DFT results

Formula, Symmetry, Functional, Volumetric mass density [g/cm³], ΔE vs. competing phases [meV/atom], E_coh per atom [eV/atom], Total DOS at the Fermi energy [per eV per atom]
tetragonal CoNi, I4_1/amd, r2SCAN meta-GGA, 9.19, 17, 4.70, 0.76